DFT results

compound  case  functional  remark  C-Hf distance of the newly formed bond in the product [Å]
fluorinated m-HfO2(-111), F areal density 18.3 × 10¹⁴ cm⁻²  ligand transfer F* + B(CH3)3 → CH3* + BF(CH3)2, which hands CH3 to a top Hf atom (originally bonded to 5 F and 3 O), A = 1.31 nm² per surface cell  r2SCAN+rVV10  the starting site has a lower form; the surface is metastable, as it has a lower form  2.19